Calculated properties

At the GGA-PBEsol level, the (10-10) surface plane of TaMoN2 (P-3m1) (7.5 Å film) shows a vacuum work function of 4.47 eV. According to r²SCAN, the (001) surface plane of B20 manganese monosilicide (P213) (8.9 Å film) (remark: doubtful) has a vacuum work function of 4.44 eV. According to GGA-PBE, the (001) surface of MnP-type WP (Pnma) (9.3 Å film) has a vacuum work function of 4.95 eV. At the r²SCAN level, the (10-10) surface plane of Nb2CN (R-3m) (3.6 Å film) shows a vacuum work function of 3.36 eV.